* tetragonal Ta4NiAl in No. 124, neutral He at an interstitial site, 24-atom supercell: PBEsol mean density of states in a window of roughly ±0.4 eV centred on E_F 0.717 states/eV per atom